| Formula | Space group | System | Functional | Work function [eV] |
|---|---|---|---|---|
| (0001) SnPtLa surface | #189 | Pt2Sn3-terminated, with La3Pt beneath | DFT (r2SCAN) | 4.7 |
| (0001) PtNi surface | #166 | Pt-terminated, with Ni beneath | DFT (r2SCAN) | 5.1 |
| Zr6CoAs2 | P-62m | (10-10) surface, ending in Zr over As | DFT (r2SCAN) | 3.8 |
| (100) B20 iron monosilicide surface | - | FeSi-terminated, with FeSi beneath | DFT (r2SCAN) | 4.3 |
| B2 YAu | Pm-3m | (111) surface, ending in half a plane of Au over Y | DFT (r2SCAN) | 3.0 |
| EuNi5As3 | Cmcm | (001) surface, ending in half a plane of Ni over EuAs | DFT (r2SCAN) | 3.4 |
| (001) Ru4Nb3Ta surface | #123 | Ru-terminated, with Nb beneath | DFT (r2SCAN) | 4.2 |
| (101) Fe5SiB2 surface | #140 | terminated by a half-occupied layer of Si, with Fe beneath | DFT (r2SCAN) | 4.5 |